First-principles data

According to DD-PBE0, H at an interstitial site in amorphous In-Sn oxide (In:Sn = 9:1 at. ratio) (153-atom cell, configuration 6, Fermi energy at the conduction band edge, ½H2 reference) (remark: a learned potential made the glass; not checked against measurements) has a formation energy at the most stable site in charge state +1 of -1.61 eV and a minimum formation energy across sites in the -1 charge state, excluding non-hydride configurations at -1 of 0.98 eV.
According to r2SCAN, a Ga atom (bonded to 4 O; 3.45 Å from the defect) at an O vacancy holding one H (charge -1; as H on metal; the missing O was bonded to 3 Ga; nearest metals Ga at 1.6 Å, Ga at 1.7 Å, Ga at 2.1 Å, Ga at 3.4 Å and Ga at 3.5 Å) in amorphous 1:4:1 indium-gallium-zinc oxide (remark: not checked against measurements; a learned potential made the glass; metals trap two of the electrons, and in HSE06 such forms are almost never as stable as charge +1; without the cell's charged background, about 0.2 eV higher per unit of positive charge; with the core hole its sign may differ) has a Ga 1s XPS binding energy shift (initial-state approximation) referenced to the mean of all Ga sites in the defect-free film of -0.14 eV and an initial-state chemical shift of the Ga 1s XPS binding energy from the same atom's defect-free value of 0.01 eV.
At the r2SCAN molecular dynamics level, the recoil ejection of F from the surface of (110) face of silicon with F at a coverage of 7.2 nm⁻² substituting for H in an original termination of one H per outermost atom (F atom 0.03 Å below the topmost atom, with 1 F-Si bond to the surface, 7.181 eV recoil along the outward surface normal, 1.25 nm² cell, 0 K, single trajectory) shows a force pulling the F atom back toward the surface at 6.55 fs of 3.93 eV/Å, a force pulling the F atom back toward the surface at 14.22 fs of 3.24 eV/Å, a force pulling the F atom back toward the surface at 23.14 fs of 2.53 eV/Å, a force pulling the F atom back toward the surface at 33.64 fs of 1.44 eV/Å, a force pulling the F atom back toward the surface at 48.64 fs of 0.78 eV/Å and a force pulling the F atom back toward the surface at 66.64 fs of 0.34 eV/Å.
According to rev-vdW-DF2, the reaction Al(CH3)3* → Al(CH3)2* + CH3* on Al-terminated RuAl(100) precovered with 1.9 dmbd per nm² (1.61 nm² cell, dmbd: 2,3-dimethylbutadiene) (remark: this method missed its lab check on clean surfaces' barriers; the program warned about an electronic state) has an Ea of the reverse step, with the products adsorbed apart as the reference of 1.27 eV.
At the B3LYP-D4/C-PCM level, the third intermediate in the aqueous cleavage of the Si-Si bond of SiH2(NH2)-SiH3 (a cluster model of silicon-rich nitride) by HF (3 further explicit waters, etchant at 1 mol/L, associative path; at this point: with the bond broken and a new group on the center) shows a Si–Si_LG distance (LG: leaving group) of 5.813 Å.
According to HSE06, a substitutional chromium impurity at the lanthanum site in hexagonal La2O3 (charge -1, spin 2, about C1 symmetry, nucleus: O with 1 Cr at 2.05 Å and 3 La at 2.36 to 2.38 Å, 2.05 Å from the atom with the most spin) has a ¹⁷O A_iso of 1.36 MHz, an axial component of the ¹⁷O hyperfine tensor, (A∥ − A_iso)/2 of 0.93 MHz, an eQV_zz/h at the ¹⁷O nucleus of -1.88 MHz, an asymmetry of the EFG tensor of 0.34, a net unpaired spin inside the atomic Voronoi polyhedron of 0.032 electrons and an atomic s spin population ρs (PAW sphere) of -0.001 electrons.
According to rev-vdW-DF2, the elementary step SiH2I2* → SiH2I* + I* on the Co/Si-terminated CoSi(100) surface precovered by 0.6 iPr-dad nm⁻² (1.56 nm² cell, iPr-dad: 1,4-diisopropyl-1,4-diazabutadiene) (remark: this method missed its lab check on clean surfaces' barriers) has an Ea of the reverse step, with the products adsorbed apart as the reference of 0.81 eV and an apparent activation barrier, referenced to the gas-phase reactant of -2.49 eV.
At the PBE0-D3(BJ)/SMD//B3LYP-D4 with no outer waters level, the aqueous conversion of [Pb(C2H4NO2)2] (distorted seesaw, singlet, ligand bound by 2 amine N and 2 carboxyl O) to [Pb(C2H4NO2)2(H2O)] (square pyramidal, singlet, ligand bound by 2 amine N and 2 carboxyl O) (balanced by liquid water; ligand, in any protonation state: glycinate) (remark: not checked against measurements) shows a Gibbs energy change under standard-state conditions at 25 °C of 17.5 kJ mol⁻¹.
At the LAK on r2SCAN geometries level, Zn2SnO4 (P4122), with 12.5% of Sn replaced by Ta (1.5 × 10^21 cm^-3) (periodically doped with neutral impurities, r2SCAN cell parameters from before doping, excluding SOC) (remark: not checked against measurements) shows an EF − EC of 1.273 eV.
According to r2SCAN on HSE06 geometries, Ti on Hf's site next to interstitial H in HfO2 (Pca21) (charge +2, spin 1/2, about C1 symmetry, nucleus: O with 3 Hf at 2.06 to 2.17 Å, 2.77 Å from the atom with the most spin) (remark: the electron may be partly the host's own) has an eQV_zz/h at the ¹⁷O nucleus of 0.90 MHz and a net unpaired spin inside the atomic Voronoi polyhedron of 0.033 electrons.
At the r2SCAN level, the Ge dangling bond backed by Si_2Ge, with added F, in the interface region of SiO2 on a strain-relaxed Si0.75Ge0.25(001) substrate (1.4 Å from interface 1 on the Si0.75Ge0.25 side) (remark: one site in one model; the site was built around H, so may be tight; a lower structure may be missing; not checked against measurements) shows a passivation reaction energy Er (products minus reactants) using F2 molecules as the reference, with the Fermi level halfway between the Si0.75Ge0.25 band edges of -3.81 eV and a passivation energy E_pass (HF in, 1/2 H2 out, negative = exothermic) at midgap Fermi level of Si0.75Ge0.25 of -0.99 eV.
At the TASK on r2SCAN geometries level, Zn2SnO4 (P4122), with 3.12% of O replaced by H (1.5 × 10^21 cm^-3) (periodic array of neutral dopants, site beside 3 Zn and 1 Sn, at the undoped r2SCAN lattice, site symmetry 1, no SOC) (remark: not checked against measurements) shows a ΔE_VBM (doped minus undoped, host cores aligned) of -0.047 eV, a spectral weight retained by the valence band edge of 89 %, a projection of the VBM state onto H of 0.0 %, a host-core-aligned shift of the conduction band minimum (CBM) with doping of 0.165 eV, a band-unfolding weight of the CBM state of 94 % and a H contribution to the conduction band minimum of 2.4 %.